(010) Al3GaP2Sb2 surface (Cm), 6.2 Å thin film | HSE06 hybrid DFT | ionization potential 5.65 eV
ZrMnLi2Se4 (P2/m) | r2SCAN meta-GGA (remark: not the ground state) | a-axis lattice constant 6.683 Å | unit cell dimension b 3.851 Å | lattice parameter c 6.763 Å
Zr5Sb3 (P63/mcm), neutral Sb interstitial, 48-atom cell, Sb-rich | AM05 (remark: doubtful: it includes the strain energy of another functional's geometry) | formation enthalpy -2.10 eV
Cu3MgS2Te2 (C2) | SevenNet-0 (machine-learned potential) | K_0 53 GPa
(100) AlSc2Y2N5 surface (C2/m), 4.7 Å thin film | PET-OMAD-S (machine-learned potential) | surface energy σ 2.86 J/m^2
Ga5InSe5S (Cm), nanosheet, 2 layers thick | HISS (remark: doubtful) | ionization potential 6.24 eV
AuScBaTe3 (P21/m) | r2SCAN meta-GGA | effective mass of electrons 0.46 m₀
(11-20) Ni3Pd surface (R-3m), 7.7 Å thin film | vdW-DF2 | DOS within ~0.2 eV of E_F 1.622 states/eV per atom | spin polarisation near the Fermi level -72.50 % | highest spin moment of any atom 0.781 Bohr magnetons
PdTi2, slab model of the (101) surface, thickness ≈ 12 Å, Mg substituted for the outermost Ti | DFT (PBEsol) | mean NN distance 2.676 Å | z_max − z_min of the atomic positions 10.96 Å | minimum distance d_min from a substitution site to any atom in the rest of the slab 2.743 Å
Zn3Tb (Pnma) | SevenNet-l3i5 (machine-learned potential) | formation energy per atom -0.37 eV per atom
MgCd7Te8 (Fmm2), As substituting for Te (site 1 of 4), 1 in 24 | r2SCAN meta-GGA | a-axis lattice constant 9.233 Å | unit cell dimension b 18.41 Å | lattice parameter c 13.07 Å | mean dopant–neighbour distance over the 4 closest atoms 2.595 Å | relative change in volume per atom -0.990 %
AgCrTe2 (R-3m), (11-20) surface, 3.9 Å film | r2SCAN+rVV10 | spin polarisation near the Fermi level 100 % | highest spin moment of any atom 3.421 Bohr magnetons